Relaxed structures from a DFT study of a free-standing 3.16 nm thick (010) film of HfSi2 (Cmcm); 21 atomic layers, both faces Si-terminated and cut 2.10 Å above the next Hf layer

They can include metastable forms, forms that only their symmetry keeps from distorting, and reference structures, such as a clean host or a free molecule. Many lattices were held, and may come from another functional.

A film (8 Hf and 18 Si atoms), relaxed in PBEsol:
26
Lattice="3.6376 0 0 0 3.6583 0 0 0 44.2" pbc="T T F"
Si 0.909 0 7.702
Si 2.728 1.829 7.693
Hf 0.909 1.829 9.88
Si 2.728 0 10.425
Si 0.909 0 12.072
Hf 2.728 1.829 12.826
Si 2.728 0 14.905
Si 0.909 1.829 14.912
Hf 0.909 0 17.003
Si 2.728 1.829 17.702
Si 0.909 1.829 19.293
Hf 2.728 0 20.011
Si 0.909 0 22.105
Si 2.728 1.829 22.095
Hf 0.909 1.829 24.189
Si 2.728 0 24.907
Si 0.909 0 26.498
Hf 2.728 1.829 27.197
Si 2.728 0 29.288
Si 0.909 1.829 29.295
Hf 0.909 0 31.374
Si 2.728 1.829 32.128
Si 0.909 1.829 33.775
Hf 2.728 0 34.32
Si 0.909 0 36.507
Si 2.728 1.829 36.498

A film (8 Hf and 18 Si atoms), relaxed in r2SCAN:
26
Lattice="3.6376 0 0 0 3.6583 0 0 0 44.2" pbc="T T F"
Si 0.909 0 7.491
Si 2.728 1.829 7.482
Hf 0.909 1.829 9.691
Si 2.728 0 10.296
Si 0.909 0 11.9
Hf 2.728 1.829 12.701
Si 2.728 0 14.798
Si 0.909 1.829 14.804
Hf 0.909 0 16.911
Si 2.728 1.829 17.672
Si 0.909 1.829 19.224
Hf 2.728 0 19.996
Si 0.909 0 22.106
Si 2.728 1.829 22.094
Hf 0.909 1.829 24.204
Si 2.728 0 24.976
Si 0.909 0 26.528
Hf 2.728 1.829 27.289
Si 2.728 0 29.396
Si 0.909 1.829 29.402
Hf 0.909 0 31.499
Si 2.728 1.829 32.3
Si 0.909 1.829 33.904
Hf 2.728 0 34.509
Si 0.909 0 36.718
Si 2.728 1.829 36.709
